First-principles data

crystal	symmetry	system	functional	shear modulus μ [GPa]	modulus of elasticity [GPa]	lab value
Na2ZnC2O6	R-3, rhombohedral	-	DFT-r2SCAN	37	96	-
Zn2AuGd	Fm-3m, cubic	-	DFT-r2SCAN	32	85	-
CuGd2KS4	Cmcm, orthorhombic	-	r2SCAN+rVV10	34	85	-
Ag2MgCa	Fm-3m, cubic	-	DFT-PBE	13	35	-
W2HfN4	Pnnm, orthorhombic	-	DFT-r2SCAN	191	466	-
Be2Co2Gd	I4/mmm, tetragonal	-	DFT-r2SCAN	40	107	-
Ni5Mg4Si3	Amm2, orthorhombic	-	DFT-r2SCAN	83	208	-
NbPtB	Pnma	-	DFT-r2SCAN	114.8	301	-
In3TlS5	C2/m, monoclinic	-	r2SCAN+rVV10	19	49	-
CrN	P63/mmc, hexagonal	nonmagnetic calculation	DFT-PBE	253	613	CrN (Fm-3m): Young's modulus = 400 GPa (298 K)
CeRe2B6	Immm	-	DFT-r2SCAN	165	413	-
MnTiSi	P-62m, hexagonal	-	DFT-r2SCAN	89	215	-